Simulation summary

r2SCAN run on Si dangling bond (backed by three C) with B in place of the Si near the interface of nitrided SiO2 on the polar faces of 4H-SiC, 0.7 Å deep on the 4H-SiC side of interface 1, nitrided SiO2/Si-face 4H-SiC(0001) (remark: one site in one model; one charge is only metastable; the same calculation in HSE06 missed its lab check) finished: transition level above valence band of 4H-SiC (0/-1) = 2.78 eV, transition level above valence band of 4H-SiC (-1/-2) = 3.36 eV